Computed values

Formula; Symmetry; System; Functional; Remark; Result
h-BN; P63/mmc; Si on B's site next to interstitial H, at the measured lattice, charge +1, spin 1/2, about Cs symmetry, nucleus: N with 3 B at 1.45 to 1.46 Å, 2.84 Å from the atom with the most spin; r²SCAN on HSE06 geometries; "this charge is never the stable one; in a test radical the isotropic part was over 25% off the all-electron value"; "¹⁴N isotropic hyperfine coupling constant 20.7 MHz; axial part b of the ¹⁴N hyperfine interaction (A∥ = a_iso + 2b) 5.26 MHz"
gaseous SeMe(NEt2); -; name: (diethylamido)(methyl)selenium; G0W0@ωB97X-D3(BJ)//ωB97X-D3(BJ); -; "E_B of occupied level 1 (numbered from the HOMO, degenerate levels grouped) 8.3 eV; E_B of occupied level 2 (numbered from the HOMO, degenerate levels grouped) 8.7 eV; E_B of occupied level 3 (numbered from the HOMO, degenerate levels grouped) 11.0 eV; E_B of occupied level 4 (numbered from the HOMO, degenerate levels grouped) 12.3 eV; E_B of occupied level 5 (numbered from the HOMO, degenerate levels grouped) 12.3 eV; E_B of occupied level 6 (numbered from the HOMO, degenerate levels grouped) 12.6 eV"
cubic InP (indium phosphide); F4̄3m, no. 216; struck P lattice atom, single 10.9 eV recoil event, 4 In nearest neighbours, 144-atom supercell at 0 K, initial velocity ~3° from [100] and 52° from the vector to one of those neighbours, aimed to miss the In atom 4.5 Å ahead by 1.9 Å; r²SCAN molecular dynamics; -; "recoil atom displacement after 4.05 fs 0.33 Å; recoil atom displacement after 5.45 fs 0.44 Å; recoil atom displacement after 8.35 fs 0.66 Å; recoil atom displacement after 11.44 fs 0.89 Å; recoil atom displacement after 18.47 fs 1.32 Å; recoil atom displacement after 26.84 fs 1.76 Å"
Cu substituting for Si at the coincidence CoSi₂–Ta interface (Si-terminated CoSi₂(111), bcc Ta(110)); -; one solute atom per 1.22 nm², with Ta strained 0.5% and -1.5% to fit a 5:8 surface-cell match at 24.7° rotation; r2SCAN; "not checked against measurements; an idealized interface, with no sites tried inside the Ta"; solute segregation energy to the energetically preferred site from a substitutional site in bulk CoSi₂ (negative if bound) -0.70 eV
Mn ad-cluster of 5 atoms on Al(111); -; -; r²SCAN+rVV10; "this method missed its lab check; reactions weren't searched for, so a lower one may exist"; energy of the configuration with broken surface bonds relative to the lowest-energy intact one -0.08 eV
Sc single atom on defective free-standing 1H-WS₂ monolayer with a seven-atom vacancy (1 W + its 6 S neighbours); -; relaxed adsorption geometry; r²SCAN+rVV10; this method missed its lab check; perpendicular distance from the mid-plane of the sheet 0.78 Å
wurtzite gallium nitride; -; complex formed by a nitrogen self-interstitial and a nitrogen self-interstitial, charge 0, C1 symmetry, local vibrational mode: the highest of 7 found about its light atoms, shared by the defect's N and N; r2SCAN; -; "fractional contribution to the mode's kinetic energy from the defect's other nitrogen atom 0.50; fraction of the mode's kinetic energy on one of the two N atoms of the defect 0.50; angle between the c axis and the displacement of the other of the two N atoms in the defect 36 deg"
reaction HOCl + GeH(GeH₃)₃ → HCl + GeH(GeH₃)₂(OGeH₃) in aqueous solution; -; 1 M undissociated species in pure water, implicit solvent only; DLPNO-CCSD(T)/CBS//B3LYP-D4 plus ωB97M-V/SMD solvation; checked against only a few measurements; ΔG_rxn at 25 °C -250.3 kJ/mol
hydrogen-passivated Si₀.₅Ge₀.₅(100)-2×1 surface with a single H bonded to every dimer atom; -; "etch step (*Si)2Si(OH)2 + H2O(g) + H2O(g) → (*Si)Si(OH)3 + *SiH + H2O(g) (H2O breaking the Si-Si back bond, with a second H2O as the proton's relay; once the site has reacted with 1 H2O), target Si starting with two Si–O bonds (1.64, 1.65 Å) and two Si–Si bonds (2.36, 2.36 Å), 2.36 Å bond severed, in-plane cell area 1.22 nm²"; transition-state theory on r²SCAN+rVV10; "this method missed its lab check on barriers; one random arrangement of the alloy"; "log10 of the rate constant in s⁻¹ for passage from the adsorbed state through the TS at 25 °C -12.6; log10 of the rate constant in s⁻¹ for passage from the adsorbed state through the TS at 250 °C -2.5; log10 of the rate constant in s⁻¹ for passage from the adsorbed state through the TS at 600 °C 2.8"
am-InGaZnO₄; -; "O atom (bonded to 1 In, 1 Ga and 1 Zn; 2.68 Å from the defect) at an O vacancy with one H 2.4 Å away (charge -1; as H on metal; the missing O was bonded to 3 In and 1 Ga; the metals nearest to the vacant site are Ga at 1.4 Å, In at 1.9 Å, In at 2.1 Å, In at 2.5 Å and Ga at 3.4 Å)"; HSE06 on r²SCAN geometries; "such values missed their lab check; a learned potential made the glass; it may ionize in a larger cell; metals trap two of the electrons, and in HSE06 such forms are almost never as stable as charge +1; the sign means little, as η is near 1"; electric quadrupole coupling constant C_Q of the O-17 nucleus 5.44 MHz
Al(CH3)2Cl adsorbed on Al-terminated RuAl(100) precovered with 1.9 dmbd per nm²; -; 1.61 nm² cell, dmbd: 2,3-dimethylbutadiene; RPBE//rev-vdW-DF2; "the same calculation in rev-vdW-DF2 missed its lab check on clean surfaces; the clean surface's cell may differ in width"; weakening of adsorption relative to the clean surface (positive if weaker) 0.85 eV
trigonal Ta₂C (tantalum hemicarbide); P3̄m1, no. 164; interstitial nitrogen (Nᵢ) diffusion, fast-diffusion direction, which lies in the (001) plane, NH₃/H₂ atmosphere at 1 bar per gas, dilute-limit model excluding compound formation; PBEsol + harmonic transition-state theory on rescaled r²SCAN geometries and vibrations; "not checked against measurements; one saddle of the network is mostly a move of host atoms, with an assumed prefactor; beyond the dilute limit, so only a formal value"; "log₁₀[Φ/(atoms m⁻¹ s⁻¹)] at 100 °C -3.5; log₁₀[Φ/(atoms m⁻¹ s⁻¹)] at 400 °C 8.5; log₁₀[Φ/(atoms m⁻¹ s⁻¹)] at 800 °C 14.3"
amorphous oxide with a metal composition of In:Ga:Zn = 10:1:1; -; "O atom (bonded to 4 In; 1.88 Å from the defect) at an O vacancy with one H 3.1 Å away (charge -1; as H on metal; the missing O was bonded to 4 In; the metals nearest to the vacant site are In at 1.7 Å, In at 1.9 Å, In at 2.2 Å, In at 3.1 Å and In at 3.7 Å)"; r2SCAN; "not checked against measurements; a learned potential made the glass; it may ionize in a larger cell; metals trap two of the electrons, and in HSE06 such forms are almost never as stable as charge +1; without the cell's charged background, about 0.2 eV higher per unit of positive charge; with the core hole its sign may differ"; "initial-state contribution to the O 1s binding energy shift from the average over O atoms in the defect-free film 0.08 eV; O 1s binding energy shift in the initial-state approximation, relative to the same atom without the defect 0.35 eV"
amorphous Ga-Zn oxide (Ga:Zn = 2:1); -; "11 non-hydroxyl O atoms (those within 4 Å of the defect) at interstitial H (charge +1; as a hydroxyl; nearest metals Zn at 2.4 Å, Ga at 2.5 Å, Ga at 2.8 Å, Ga at 2.8 Å and Ga at 2.9 Å)"; r2SCAN; "not checked against measurements; a learned potential made the glass; includes a lasting rearrangement of the glass; without the cell's charged background, about 0.2 eV higher per unit of positive charge"; average O 1s XPS binding-energy shift (initial-state approximation, referenced to the same atoms without the defect) 0.15 eV
outward diffusion of F at the Co/Si-terminated CoSi(100) surface; -; the most weakly bound atom of an adsorbed layer of 5.1 F atoms/nm² (4 per cell), with the others left on the surface, from its most stable site 2.15 to 4.3 Å deep to that up to 2.15 Å deep; r²SCAN+rVV10 on rescaled rev-vdW-DF2 geometries; "not checked against measurements; the slab may have a lower magnetic state; metastable, as a structure with a displaced host atom lies lower; the saddle leads to a state with a displaced host atom; not the effective barrier, as the route passes a lower minimum that would trap the atom"; saddle-point energy relative to the initial site, ZPE not included 0.74 eV
Y-doped antipolar orthorhombic Pbca Hf₀.₇₅Zr₀.₂₅O₂ with 12.5% Y on the cation sites and 3.12% charge-compensating O vacancies on the O sites; -; zero stress, one Hf₂₁Zr₇Y₄O₆₂ special quasirandom structure (SQS); LDA; not checked against measurements; relative energy (polar Pca2_1 phase = 0) -1.2 meV per formula unit
non-crystalline Ga-Zn oxide of metal composition Ga:Zn = 1:2; -; "O atom (bonded to 2 Ga and 1 Zn; 3.57 Å from the defect) at interstitial H (charge -1; as H on metal; nearest metals Zn at 1.6 Å, Ga at 2.9 Å, Zn at 3.0 Å, Zn at 3.2 Å and Ga at 3.4 Å)"; r2SCAN; "such values missed their lab check; a learned potential made the glass; usually not the lowest form at this charge"; "electric quadrupole coupling constant C_Q of the O-17 nucleus 5.86 MHz; quadrupolar asymmetry 0.54"
acidic Si–C hydrolysis (cluster: Si(OH)₃-CH₃, model for: low-k SiCOH, etchant: aq. H₃O⁺); -; reactants plus 2 explicit H2O, etchant conc. 1 M, dissociative mechanism; ωB97M-V/SMD//B3LYP-D4; "this method missed its lab check; probably too high, as the hydronium must stay beside the bond"; "electronic part (gas phase) of the Gibbs activation barrier at 25 °C 53.2 kJ/mol; continuum solvation correction ΔΔG_solv to the free-energy barrier at 25 °C 62.5 kJ/mol; ΔZPVE term in ΔG‡ (25 °C) -0.7 kJ/mol; thermal enthalpy term in the activation free energy at 25 °C -0.8 kJ/mol; ΔG‡ − ΔH‡ at 25 °C (entropic term, −TΔS‡) 49.7 kJ/mol"
Ir(111) with a (2×2) O adlayer at quarter-monolayer coverage in fcc hollows; -; "band of the bend of OH bonded to two Ir (mixed with the bend of CH bonded to two C and Ru; the higher in wavenumber of 2 such; one mode per cell) at the reacting site after the step RuCp2 → C10H9Ru* + H* (RuCp2 dissociates at a C-H bond of a ring), 1.0 nm² surface cell"; r²SCAN+rVV10; the product may have lower forms; contribution of the assigned motion to the band 48 %
aqueous acid attack by H₃O⁺ on cluster-modeled GeO (Ge(OH)-OGeOH) with hydrolytic Ge-O bond rupture; -; 3 additional explicit H₂O, etchant at 1 mol L⁻¹, associative reaction path; LC-ωPBE-D3(BJ)/SMD//B3LYP-D4; this method missed its lab check; Gibbs free energy change from the separated reactants to the product complex at 25 °C -3.7 kJ/mol
gallium substituting for hafnium near the interface of amorphous HfO₂ on amorphous In₃GaZn₂O₈; -; at a depth of 5.8 Å in amorphous HfO₂ from interface 2, 6-fold coordinated by O; TASK; "one site in one model; a metastable level in HSE06; the same calculation in HSE06 missed its lab check"; thermodynamic transition level ε(0/-1) relative to the valence band maximum of amorphous In₃GaZn₂O₈ 0.06 eV
cubic Mo₃Si (trimolybdenum silicide); Pm3̄n, no. 223; one Cl atom captured by the Mo monovacancy, vacancy creation plus Cl insertion beside 6 Mo and 3 Si, HCl dissociating to supply Cl and give off H₂, removed Mo at the pure element's chemical potential; r²SCAN+rVV10 on rescaled r²SCAN geometries; not checked against measurements; "solution energy without ZPE correction 4.86 eV; heat of solution with the ZPE correction calculated in r2SCAN 4.86 eV"
bond-switch-generated a-SiO₂ of normal density; -; reaction Si-O + HBr → Si-Br + H-O of one molecule with one Si-O bond, one site picked for a low-lying product, d(Si–O) = 1.63 Å, ∠Si–O–Si = 133°, attacked Si bound to 4 O, leaving O to 2 Si; r²SCAN+rVV10; "this method missed its lab check on reaction energies; the glass is a bond-switching model"; "ΔG_r (T = 25 °C, p_i = 1 bar for every gas) 0.45 eV; ΔG_r (T = 400 °C, p_i = 1 bar for every gas) 1.00 eV; ΔG_r (T = 900 °C, p_i = 1 bar for every gas) 1.69 eV"
hexagonal TiB₂ (titanium diboride); P6/mmm, no. 191; osmium at an interstitial site; r2SCAN; "not checked against measurements; may not be converged with the cell's size; it pushes an atom of B off its site"; Os defect formation energy (reference: elemental bulk Os) 11.69 eV